formula; space group; functional; remark; enthalpy of mixing ΔH_mix from the C2/m end members NbAsP and TaAsP [meV per atom]
TaNb₃As₄P₄; #1; optB88-vdW; doubtful: it includes the strain energy of another functional's geometry; -0.474